Q: What does PBEsol ΔSCF on r2SCAN+rVV10 geometries give for a surface As atom (bonded to 3 Ga, and to Pt of the adsorbate; 0.2 Å below the adsorbate-free surface's top heavy atom) beside intact adsorbed Pt(MeCp)Me3 on bare GaAs(110) (coverage 0.74 per nm²) (remark: its lab check passed, but had no case like this; partly dissociated, with a bond stretched by over 18%)?
A: The As 3d5/2 chemical shift referenced to the substrate's own As 3d5/2 line is 0.06 eV.